Calculated properties

Pt₅Al (1 1 0) [No. 12], slab thickness = 10.9 Å | EAM (force field) | surface energy 2.19 J/m2
InAl5P4Sb2 [P3m1] | DFT-PBEsol | density of states within about 0.4 eV of the Fermi level 0.122 states/eV per atom
Mg₂RuSn (112̄0) [No. 194], slab thickness = 9.1 Å | DFT-HSE06 (remark: doubtful: it includes the strain energy of another functional's geometry) | surface energy 1.07 J/m2
HfZrSnS6 [R3], sheet, 2 layers | rVV10 | ionization energy 6.76 eV
SnGeSe4, Sb substituting for Sn in a sheet, 1 in 4 | DFT-HSE06 (remark: doubtful: it includes the strain energy of another functional's geometry) | substitution energy 0.86 eV
K₂CdGeSe₄ [No. 121] | DFT (LDA) | hole mass (harmonic mean over directions) 0.908 m_e
LiScSi2O6 [C2/c], P substituting for O (4-fold site), 1 in 24 | DFT-r2SCAN | net spin moment of the cell 1 μB | largest spin moment on one atom 0.381 μB
Pt₃Al [No. 127], Sn-for-Al substitution (Sn(Al)), sublattice concentration 1/8 | DFT-r2SCAN | density of states within about 0.4 eV of the Fermi level 0.491 states/eV per atom